First-principles data

Q: What does DFT-r2SCAN give for NaRhPb2 (0 2 1) (Cmcm, no. 63)?
A: The work function is 2.59 eV.

Task: estimate the DFT-r2SCAN result for B1 HfN (1 0 0).
Answer: work function 2.11 eV
Measurements on HfN (Fm-3m) find a work function of 3.7 eV.

Task: estimate the DFT-r2SCAN result for WMo3 (3 1 1) (Fm-3m, no. 225).
Answer: work function 3.91 eV

Task: estimate the DFT-r2SCAN result for the (131) surface of TbAgGa2 (Cmcm).
Answer: work function 3.94 eV

Task: estimate the DFT-r2SCAN result for Mn5Co2 (1 1 2) (C2/m, no. 12).
Answer: work function 4.60 eV

Q: What does DFT-r2SCAN give for YPtCu (1 3 0) (Cmcm, no. 63)?
A: The work function is 3.52 eV.

Task: estimate the DFT-r2SCAN result for the (01-18) surface of Y3N2 (R-3m).
Answer: work function 2.32 eV

Task: estimate the DFT-r2SCAN result for Zr2IrAl3 (02-21) (R-3m, no. 166).
Answer: work function 4.02 eV

Task: estimate the DFT-r2SCAN result for cubic Laves phase HfW2 (3 1 1).
Answer: work function 4.03 eV

Task: estimate the DFT-r2SCAN result for Sc4IrAl3 (1 1 2) (Pmmm, no. 47).
Answer: work function 3.84 eV

Task: estimate the DFT-r2SCAN result for Au2ZrAl (0 1 2) (Pmmn, no. 59).
Answer: work function 4.48 eV

Task: estimate the DFT-r2SCAN result for Mg2Rh3Si (12-32) (R-3m, no. 166).
Answer: work function 4.28 eV